DFT results

At the PET-OMAD-S (machine-learned potential) level, Pt2WMoNbSi6 (No. 8) shows a ΔH_f of -0.4 eV per atom.
At the r2SCAN level, Nb3CN2 (No. 4) shows a ΔH_f of -1.1 eV per atom.
At the PBEsol level, Ni2PtMo (No. 119) shows a ΔH_f of -0.2 eV per atom.
Experimentally, La2O3 (hexagonal, P-3m1) has a formation enthalpy of -428.7 kcal/mol (298.15 K). At the r2SCAN level, cubic lanthana (remark: doubtful: it includes the strain energy of another functional's geometry) shows a ΔH_f of -3.8 eV per atom.
According to HSE06, Pd9TaCdMg (No. 139) (remark: doubtful: it includes the strain energy of another functional's geometry) has a ΔH_f of -0.6 eV per atom.
According to r2SCAN+D3(BJ)+SOC, ReMo4S8Se2 (No. 8) (remark: doubtful: it includes the strain energy of another functional's geometry) has a ΔH_f of -0.9 eV per atom.
At the WC level, Hg2Zn2S3Se (Cm) (remark: doubtful: it includes the strain energy of another functional's geometry) shows a ΔH_f of -0.5 eV per atom.
According to HSE06, Al2Ga4AsSb5 (No. 5) has a ΔH_f of -0.3 eV per atom.
According to WC, monoclinic LaTaO4 (P21/c) (remark: doubtful: it includes the strain energy of another functional's geometry) has a ΔH_f of -3.3 eV per atom.
According to PET-OMat-S (machine-learned potential), ZrNiGe (P63mc) has a ΔH_f of -0.8 eV per atom.
According to r2SCAN, AuCu2Co2Hf3 (No. 40) has a ΔH_f of -0.3 eV per atom.
According to r2SCAN+D3(BJ), Pt2ZrSe4Te2 (No. 8) has a ΔH_f of -0.7 eV per atom.